With DFT-r2SCAN, we obtain for an In atom (neighbours O at 2.08, 2.09, 2.11, 2.12 and 2.30 Å; nearest metal Zn at 3.08 Å; 4.62 Å from the defect) at an O vacancy holding one H (charge 0; as H on metal; the missing O was bonded to 1 In, 1 Ga and 1 Zn; nearest metals Ga at 1.7 Å, Zn at 2.2 Å, In at 2.3 Å, Ga at 2.8 Å and Ga at 3.3 Å) in underdense amorphous InGaZnO4 of density 5.53 g/cm³ (remark: not checked against measurements; a learned potential made the glass; it may ionize in a larger cell; this method's Ga and In couplings were 30 to 70% too small in two measured radicals; the isotropic part lacks core polarization; this form is never the stable one in HSE06) an a_iso(¹¹⁵In) of 203 MHz, a weakest principal hyperfine coupling to the indium-115 nucleus of 202 MHz, a second-strongest principal hyperfine coupling to the indium-115 nucleus of 203 MHz and a largest-magnitude principal value of the ¹¹⁵In hyperfine tensor of 205 MHz.